First-principles data

* boron monophosphide in Imm2, phosphorus-site arsenic, (110)-oriented, in-plane biaxial strain of -1.2%, 1 of 16 sites doped: DFT (PBEsol) (remark: doubtful) substitution energy E_sub 1.0 eV
* Rh3Te4 in C2/m, (001) surface, d_slab = 17.8 Å: DFT (PBEsol) specific surface energy 1.2 J m⁻²
* ordered In0.5Ga0.5Te in R-3m: r2SCAN meta-GGA mean density of states in a window of roughly ±0.2 eV centred on E_F 0.423 states/eV per atom, mean Fermi velocity ⟨v_F⟩ 8.661 10⁵ m/s
* ZrMn2 Laves phase: WC mean density of states in a window of roughly ±0.4 eV centred on E_F 1.237 states/eV per atom, spin polarization ratio near the Fermi energy 15.31 %, largest local spin magnetic moment μ_spin 0.972 μ_B